{"formula": "Ca0.5Pb0.5Zr0.25Hf0.75O3/La0.5Bi0.5Sc0.5Lu0.5O3 heterojunction, coherently strained to (001)-oriented La0.5Bi0.5Sc0.5Lu0.5O3", "xc": "a dielectric-dependent hybrid with spin–orbit coupling", "barrier height for holes going from Ca0.5Pb0.5Zr0.25Hf0.75O3 to La0.5Bi0.5Sc0.5Lu0.5O3 [eV]": 0.144, "calculated Eg(Ca0.5Pb0.5Zr0.25Hf0.75O3) [eV]": 4.431, "calculated Eg(La0.5Bi0.5Sc0.5Lu0.5O3) [eV]": 3.942}
{"formula": "O-terminated diamond(110) covered by ZrCu5", "xc": "r²SCAN", "interfacial energy [J m⁻²]": 0.03}
{"formula": "anti-Ruddlesden-Popper Ca4P2O(110)/tetragonal BaSrTi2O6(110) [perovskite (100)] interface", "xc": "r2SCAN+rVV10 with HSE06 band edges", "barrier height for holes going from Ca4P2O to BaSrTi2O6 [eV]": 2.80, "barrier height for electrons going from BaSrTi2O6 to Ca4P2O [eV]": 1.53}
{"formula": "P in place of Si at the interface of Ti(0001) on 4H-SiC(0001)", "case": "3.05×10¹⁴ per cm²", "xc": "r²SCAN", "remark": "a lone dopant may differ; an idealized interface; this method failed its lab check on Si and Ge", "energy cost of moving the impurity from the main interface site to an Si site deep inside the 4H polytype of SiC [eV]": 1.61, "energy of the impurity substituting for Si in the fifth atomic layer of 4H-SiC, relative to the main interface site [eV]": 1.38, "ΔE for Si-site substitution in atomic layer 3 of 4H-SiC, relative to the main interface site [eV]": 0.93, "energy of the impurity substituting for Si in the first atomic layer of 4H-SiC, relative to the main interface site [eV]": 0.00}